Simulation summary

Crystal & Symmetry & System & experiment & Method & Result \\
\hline
beryllium oxide & P4$_2$/mnm, no. 136 & +3% strain applied along the [100] axis & unstrained BeO (P63mc): electronic permittivity = 2.95 (square of refractive index); unstrained BeO (hexagonal, P63mc): refractive index = 1.719 (293 K) & DFT-LDA & lowest ω$_{opt}$(Γ) (< 0 if imaginary) 189.2 cm-1; one-third of the trace of the high-frequency dielectric tensor 3.022; polarization-averaged long-wavelength refractive index 1.738 \\
FeCo$_3$Pt$_2$ & P2/m, no. 10 & - & - & PET-OMat-S (machine-learned potential) & cell volume per atom 13 Å³ per atom \\
CaAgGaAl$_2$ & I4mm, no. 107 & - & - & SCAN+rVV10 & cell volume per atom 20 Å³ per atom \\
SnSi4Ge2C & Pm & +2% biaxial strain in the (001) plane & - & GGA-PBEsol & cell volume per atom 20 Å³ per atom \\